Calculated properties

[r²SCAN+U] rhombohedral NaNiMoF6 (space group No. 146): net magnetic moment μ = 0.00 Bohr magnetons per atom
[r2SCAN] tetragonal CaNi2Ge2 (space group No. 139): average volume per atom = 16.4 Å³/atom